DFT results

| Formula | Space group | Theory | Mean electron effective mass [m_e] |
|---|---|---|---|
| monoclinic SnPtS<sub>2</sub>Se<sub>2</sub> | C2/m | LDA | 0.69 |